First-principles data

(0 0 1) La₂Ni₂Al surface (Immm) by RPBE (remark: on (001), nearest to Al and Ni) → RPBE dissociative adsorption energy of N₂ (adjacent fragments) -1.92 eV
NaO2 (Pnnm) by r2SCAN+rVV10 → calculated density 2.37 g/cm³, energy relative to competing phases -30 meV/atom, atomization energy per atom 3.17 eV per atom; vs experimental value: density = 2.25 g/cm³ (marcasite type (III), below -77 C)
OsSi4P4 (P1), (1-11) surface by r2SCAN (remark: may be polar) → γ_surf 1.50 J m⁻²
(10-10) K₃O surface (P6₃/mcm), slab: large by r2SCAN → adsorption energy E_ads of H at the r2SCAN level -0.08 eV, r²SCAN adsorption energy of CO -0.27 eV, atomic hydrogen adsorption energy minus CO adsorption energy from the r²SCAN meta-GGA 0.19 eV
Ga₄As₂O₉ (Pbam) by HSE06 → theoretical direct gap E_g^dir 4.93 eV, theoretical band gap in the presence of spin-orbit coupling 4.92 eV
(0001) Ni₃Pt₂Ga₁₀ surface (R-3m) by RPBE (remark: on (0001), nearest to Ga and Pt) → RPBE dissociative adsorption energy of CH₄ (adjacent fragments) 0.80 eV
AcPdIn (P-62m), (11-21) surface by RPBE (remark: relaxed again to a volume 9% larger than its try's) → RPBE adsorption energy of C 3.37 eV, energy of adsorption of CH₃ (GGA-RPBE) 0.68 eV, ΔE_C* − ΔE_CH₃* from RPBE 2.69 eV
SrLaNiO₄ (Cmcm) by r2SCAN → calculated density 6.43 g/cm³, energy relative to competing phases 11 meV/atom, atomization energy per atom 5.76 eV per atom